DFT results

Crystal & Symmetry & Functional & G [GPa] & Tensile modulus [GPa] \\
\hline
TiRh3Bi12 & R-3, rhombohedral & r2SCAN+rVV10 & 32 & 84 \\
Cs4AgCu(HF2)F7 & Pmmm, orthorhombic & r2SCAN+U+rVV10 & 9 & 24 \\